{"formula": "low-density a-InGaZnO4 model with ρ = 5.53 g·cm⁻³", "case": "24 In atoms, defect-free, quenched sample 7", "xc": "r²SCAN with semicore states", "remark": "such values missed their lab check, which had only other elements; a learned potential made the glass", "¹¹⁵In C_Q magnitude averaged over all sites [MHz]": 239, "site-averaged magnitude of the ¹¹⁵In NMR quadrupolar coupling C_Q (15 sites with 5 O in the first coordination shell) [MHz]": 255, "site-averaged magnitude of the ¹¹⁵In NMR quadrupolar coupling C_Q (8 sites with 6 O in the first coordination shell) [MHz]": 194}